formula; space group; functional; remark; formation enthalpy [eV atom⁻¹]
ordered Sn₀.₂Ge₀.₇Si₀.₁; Imm2; optPBE-vdW; -; 0.05
TaNi4Al5; P4/mmm; r2SCAN+rVV10; doubtful: it includes the strain energy of another functional's geometry; -0.61